DFT results

At the RPBE level, Ti diffusion along the Σ13 (31-40)[0001] symmetric tilt grain boundary in hcp Ru (remark: the same calculation in r2SCAN missed its lab check) shows a segregation energy from its most stable site in bulk Ru (negative if bound) of -0.79 eV.